When KSnSb (P63mc) is calculated with r2SCAN+rVV10, the cooling rate of a hot hole by polar phonons is 0.155 eV/ps, the time between a hot hole's emissions of polar phonons is 50.0 fs, the mass of a hot hole is 0.421 mₑ and the difference 1/ε∞ − 1/ε0 behind the cooling is 0.0192.
We ran r2SCAN+rVV10 on CsTe2 (C2, #5) and found that its cooling rate of a hot hole by polar phonons is 0.198 eV/ps, its mass of a hot hole is 0.320 mₑ and its difference 1/ε∞ − 1/ε0 behind the cooling is 0.0383.